formula & symmetry & functional & result \\
\hline
RuMg$_2$Er$_2$ & I4/mmm & r2SCAN meta-GGA & resistivity times mean free path along worst axis 18.7 ×10⁻¹⁶ Ω m² \\
CaYMg2Au4 & P4/mmm & r2SCAN meta-GGA & resistivity times mean free path along worst axis 10.8 ×10⁻¹⁶ Ω m² \\
AlCuHf & Imma & r2SCAN meta-GGA & resistivity times mean free path along worst axis 15.8 ×10⁻¹⁶ Ω m²; spin polarisation of current -4 % \\
GaCr & R$\bar{3}$m & r2SCAN meta-GGA & resistivity times mean free path along worst axis 40.1 ×10⁻¹⁶ Ω m²; spin polarisation of current -20 % \\
Al$_3$Au$_3$Sr & Pmmn & r2SCAN meta-GGA & resistivity times mean free path along worst axis 31.7 ×10⁻¹⁶ Ω m² \\
Au$_2$Y$_6$S & P2$_1$/c & r2SCAN meta-GGA & resistivity times mean free path along worst axis 58.8 ×10⁻¹⁶ Ω m²; spin polarisation of current -25 % \\
NbTiSe$_4$ & C2/m & r2SCAN+rVV10 & resistivity times mean free path along worst axis 131 ×10⁻¹⁶ Ω m² \\
Al$_2$AuLa & Cmcm & r2SCAN meta-GGA & resistivity times mean free path along worst axis 33.6 ×10⁻¹⁶ Ω m² \\
RhGdI & P$\bar{3}$m1 & r2SCAN+rVV10 & resistivity times mean free path along worst axis 436 ×10⁻¹⁶ Ω m² \\
ZnPtNiMn & I$\bar{4}$m2 & r2SCAN meta-GGA & resistivity times mean free path along worst axis 28.0 ×10⁻¹⁶ Ω m² \\
Au4SnSb2 & C2/c & r2SCAN meta-GGA & resistivity times mean free path along worst axis 26.4 ×10⁻¹⁶ Ω m² \\
Y$_8$Si$_3$Te$_3$Se & R$\bar{3}$m & r2SCAN+rVV10 & resistivity times mean free path along worst axis 50.9 ×10⁻¹⁶ Ω m² \\
AlPt$_5$Sc$_2$ & Pbam & r2SCAN meta-GGA & resistivity times mean free path along worst axis 22.7 ×10⁻¹⁶ Ω m² \\
Y$_2$GeSi & P2$_1$/m & r2SCAN meta-GGA & resistivity times mean free path along worst axis 71.4 ×10⁻¹⁶ Ω m² \\
Cu$_2$Mg$_6$La & P4/mmm & r2SCAN meta-GGA & resistivity times mean free path along worst axis 16.3 ×10⁻¹⁶ Ω m² \\
Cu$_2$YLaAs$_4$ & P4mm & r2SCAN meta-GGA & resistivity times mean free path along worst axis 431 ×10⁻¹⁶ Ω m² \\